DFT results

Formula  Space group  System  Theory  Result
Ti2Si3C5  Imm2  N substituting for C (next to 4 Si), 1 in 25  HSE  computed largest eigenvalue gap in the neighborhood of the Fermi level 1.647 eV; computed HOMO-LUMO energy gap ΔEHL 0.000 eV
LiCrGe2O6 (001) surface  C2/c  10.2 Å thick  r²SCAN  surface formation energy 1.33 J m-2